Simulation summary

formula, symmetry, system, theory, remark, result
In₂Ga₂BAs₅, No. 119, -, GFN1-xTB (tight binding), -, lowest zone-centre optic mode frequency (negative when imaginary) -31.03 cm⁻¹
Ta₂PtPd, No. 65, (001)-plane biaxial strain: +0.5%, DFT (PBEsol), -, lowest zone-centre optic mode frequency (negative when imaginary) 63.63 cm⁻¹
Li₂CdSnBr₆, No. 146, -, PET-MAD-S 1.6 (machine-learned potential), without LO-TO splitting, highest phonon wavenumber at q = 0 (without LO–TO splitting) 227 cm⁻¹
SrPt₃Sn₂, No. 191, -, TM, -, calculated band gap 0.00 eV